Calculated properties

hexagonal gallium nitride, beryllium-for-gallium substitution complexed with a beryllium-for-gallium substitution, charge -1, spin 1/2, about Cs symmetry, nucleus: N with 4 Ga at 1.94 to 1.96 Å, 3.0 Å from the atom with the most spin, mean of 2 alike; r²SCAN on HSE06 geometries (remark: in a test radical the isotropic part was over 25% off the all-electron value); a_iso(¹⁴N): 4.25 MHz; ¹⁴N anisotropic hyperfine constant b (A∥ = a + 2b): 2.02 MHz
amorphous CaMgSi2O6, reaction Si-O + NH3 → Si-NH2 + H-O of one molecule with one Si-O bond, at one 1.68 Å bond picked as typical, with the attacked Si bonded to 4 O, and the leaving O to 2 Si and 1 Mg at angles of 96° and 126° to the bond, in the product; r²SCAN+rVV10 (remark: a learned potential made the glass; other bonds change too); distance between the attacked Si and the leaving O: 2.79 angstrom; Si(attacked)–N(molecule) distance: 1.75 angstrom; distance between the N of the molecule and the transferred H: 2.90 angstrom; separation between the departing oxygen and the hydrogen being transferred: 1.00 angstrom
ZnO [P63mc], Hg on Zn's site at the threading mixed (a+c) dislocation, Burgers vector 1/3⟨11-23⟩, line along [0001], glide plane (1-100), lowest core structure found, one defect per 10.4 Å of line; HSE06 on r²SCAN geometries (remark: the same calculation in r2SCAN missed its lab check in Si; may not be converged with the cell's size); binding energy to the dislocation (positive = attractive) at a Fermi level 0.14 eV above the VBM: 0.80 eV; binding energy to the dislocation (positive = attractive) at a Fermi level 2.45 eV above the VBM: 0.80 eV
diamond-cubic Ge [Fd-3m], Sb on Ge's site next to a vacancy of Ge, at the measured lattice, charge -1, spin 1, about C3v symmetry, nucleus: Ge with 3 Ge at 2.48 to 2.50 Å, with the most spin, mean of 3 alike; r²SCAN on HSE06 geometries (remark: the ground state is unsure; probably depends on the cell's size); spin-up minus spin-down electron count in the atom's Voronoi cell: 0.202 electrons
perovskite BaTiO3 with 1 Pb for Ba in 8 formula units, stress-free, space group R3m, pseudocubic axes a ≤ b ≤ c; DFT-LDA (remark: the same calculation in r2SCAN+rVV10 missed its lab check; the cell is polar, so this may be a frozen ferroelectric's response); frequency of the soft mode polarized along a: 48 1/cm; ω_soft (E ∥ b): 48 1/cm; soft-mode frequency (E ∥ c): 48 1/cm; relative weight of the soft mode in the phonon part of the permittivity (E ∥ a): 0.26; Δε_soft/ε_ion along b: 0.26; fraction of the c-axis ionic permittivity due to the soft mode: 0.26
gas-phase protolysis Ni(dmap)2 + CH3OH → Ni(CH3O)(dmap) + Hdmap, Hdmap: 1-dimethylamino-2-propanol, dmap: 1-dimethylamino-2-propoxide; PBE0-D3(BJ)//ωB97X-D3(BJ) (ωB97X-V for some structures) (remark: the same calculation in ωB97M-V missed its lab check on activation energies; the saddle lies below the separated products); activation enthalpy at 298 K relative to the separated reactants on the triplet surface: -40.9 kJ mol⁻¹
RuAl [Pm-3m], Y migration by the vacancy mechanism, on Al's site, paired with a vacancy of Al; PBEsol on r²SCAN geometries (remark: not checked against measurements; a structure wasn't relaxed in its final electronic state; an upper bound; activation energies built on it missed their lab check); 3D migration barrier: 3.58 eV; energy of the highest solute–vacancy exchange transition state above the lowest-energy solute–vacancy pair: 2.57 eV
amorphous oxide with a metal composition of In:Ga:Zn = 2:1:2, O atom (bonded to 1 In and 3 Zn at 1.95 to 2.22 Å), quenched structure 5, no defects; r²SCAN (remark: such values missed their lab check; a learned potential made the glass); C_Q (e²qQ/h) of ¹⁷O: -1.38 MHz; EFG asymmetry parameter η: 0.59
dititanium nitride [P42/mnm], anti-rutile-type structure, in tension along [100], other stresses relaxed; GGA-PBEsol; true stress at 30% tensile strain: 30.5 GPa; true stress at 32.5% tensile strain: 30.5 GPa; true stress at 35% tensile strain: 30.3 GPa; true stress at 37.5% tensile strain: 30.0 GPa
Cl on O's site in amorphous In-Ga oxide (In:Ga = 1:2); HSE (remark: a learned potential made the glass; not checked against measurements); standard deviation over sites of the Fermi level, counted upwards from the conduction band minimum, at which the ion takes two electrons and parts into a neutral O vacancy and a distant ion (charge +1): 0.38 eV
hcp Ru (10-12)[1-210] symmetric tilt grain boundary containing Y, Γ = 1/0.69 atoms/nm²; RPBE (remark: only its sign in r2SCAN was checked against measurements); free-surface minus interface segregation energy per solute atom (Rice-Wang, negative = embrittling), with the most stable site on either fracture surface: -2.17 eV
gaseous ZnFCl, name: chlorofluorozinc; binary-encounter-Bethe (BEB) theory on G0W0 levels//ωB97X-D3(BJ) (remark: not checked against measurements); Maxwellian electron-impact ionization rate coefficient at Te = 2 eV: 7.2e-17 m³/s; Maxwellian electron-impact ionization rate coefficient at Te = 3 eV: 8.2e-16 m³/s; Maxwellian electron-impact ionization rate coefficient at Te = 5 eV: 6.7e-15 m³/s; Maxwellian electron-impact ionization rate coefficient at Te = 10 eV: 4.1e-14 m³/s